| compound | system | method | remark | result |
|---|---|---|---|---|
| single interstitial Al atom in a-W₅₀Si₂₀N₃₀ | relaxed from the largest voids, mean over sites | PBEsol on r²SCAN geometries | not checked against measurements; a learned potential made the glass; the glass settled further at some sites | E_sol (ref. bulk Al) -0.31 eV |
| the reaction SiC* → C* + Si* on Mo(321) | - | rev-vdW-DF2 | this method missed its lab check | reaction barrier measured from the adsorbed reactant 0.65 eV |